Simulation summary

AlGa2P4Sb (space group #5) by r2SCAN meta-GGA => DOS within ~0.4 eV of EF 0.152 states/eV per atom
Co2Ga3Hf3Zn (space group #174) by DFT (PBEsol) => DOS within ~0.4 eV of EF 0.451 states/eV per atom
MoS3TaTe (space group #156) by r2SCAN+D3(BJ)-ATM+SOC (remark: doubtful) => DOS within ~0.4 eV of EF 0.357 states/eV per atom
CNTi2 (space group #166), W dopant on a Ti site (next to 6 N), doped with 25% tungsten by DFT (PBEsol) => DOS within ~0.4 eV of EF 0.329 states/eV per atom
PtNi3Si4 (space group R3), neutral Si-on-Pt antisite, 32-atom cell by r2SCAN meta-GGA => DOS within ~0.4 eV of EF 0.326 states/eV per atom
Hg2K (space group #74) by DFT (PBEsol) => DOS within ~0.4 eV of EF 0.470 states/eV per atom
rock salt CZr (space group #225) by AM05 => DOS within ~0.4 eV of EF 0.156 states/eV per atom
La2NiSb4Zn (space group #115), neutral Zn-on-Sb antisite (site 2 of 3), calculated in a cell of 32 atoms by DFT (PBE) (remark: doubtful) => DOS within ~0.4 eV of EF 0.385 states/eV per atom
MoSe3TaTe (space group #156) by PBE+D3(BJ) (remark: doubtful) => DOS within ~0.4 eV of EF 0.463 states/eV per atom
MoN2W (space group #194) by DFT (PBE) => DOS within ~0.4 eV of EF 0.420 states/eV per atom
rock salt BiY (space group #225) by PW91 => DOS within ~0.4 eV of EF 0.167 states/eV per atom
Ru, neutral H at an interstitial site, calculated in a cell of 36 atoms by r2SCAN meta-GGA => DOS within ~0.4 eV of EF 0.741 states/eV per atom
antiperovskite CInLa3, neutral C vacancy, calculated in a cell of 40 atoms by DFT (PBEsol) => DOS within ~0.4 eV of EF 0.773 states/eV per atom
beta-AuTi3, Cu dopant on an Au site, sublattice concentration 1/8 by optB86b-vdW => DOS within ~0.4 eV of EF 1.170 states/eV per atom
CuLaSi (space group #194) by DFT (PBE) => DOS within ~0.4 eV of EF 0.598 states/eV per atom
AgCaGaSb2 (space group #156), In dopant on a Ca site, sublattice concentration 1/6 by DFT (PBEsol) => DOS within ~0.4 eV of EF 0.299 states/eV per atom